Calculated properties

crystal, symmetry, case, theory, remark, ionisation energy [eV], experiment
ordered PtSe1.8Te0.2, No. 8, "2D slab, 1L nanosheet", HSE06+D3(BJ), doubtful, 5.88, -
BaVAs2O8, C2/m, "(100) surface, 8.2 Å film", HSE12s, doubtful: this k-mesh is coarse for a metal, 7.69, -
BiGaO3, R-3, "(11-20) surface, 7.8 Å film", r²SCAN, -, 6.34, -
HfCuTlS3, No. 63, "(110) slab, 3.5 Å slab", HSE, -, 4.97, -
Ag2CaLi2P2, No. 166, "(10-11) slab, 10.9 Å slab", r²SCAN, -, 3.63, -
AuSrP, No. 71, "(100) slab, 4.3 Å slab", SOGGA, -, 3.68, -
NaRaIrH6, F-43m, "(110) surface, 5.6 Å film", r2SCAN+rVV10+SOC, -, 4.28, -
CdTe, No. 136, "(100) slab, 11.9 Å slab", GGA-PBEsol, -, 5.35, CdTe (F-43m): ionisation energy 5.8 eV
ordered W0.4Mo0.6S1.8Se0.2, -, "neutral sulfur monovacancy (V_{S}) (site 6 of 9) in a sheet, 30-atom supercell", optPBE-vdW, doubtful, 5.82, -
PdCa3Ba, No. 107, "(100) slab, 5.7 Å slab", r²SCAN, -, 2.40, -
ordered In0.5Al0.5Cl3, No. 5, "2D slab, N = 3 layers", r2SCAN+rVV10, -, 8.25, -
SnPdS4, No. 10, "2D slab, 1L nanosheet", r²SCAN, -, 6.54, -
2H-SnS2, -, "2D slab, N = 2 layers", HSE06@PBE, -, 7.32, "SnS2 (P-3m1): ionisation energy 6.44 eV (single crystal, 300 K, slight surface contamination, possible band bending, XPS)"
BiBa2KO5, No. 71, "(010) slab, 12.9 Å slab", vdW-DF2, -, 4.53, -
Tl3Na2Br5, No. 12, "(110) slab, 8.4 Å slab", r²SCAN, -, 5.79, -
TaKN2, No. 122, "(110) slab, 8.2 Å slab", SCAN+rVV10, -, 3.65, -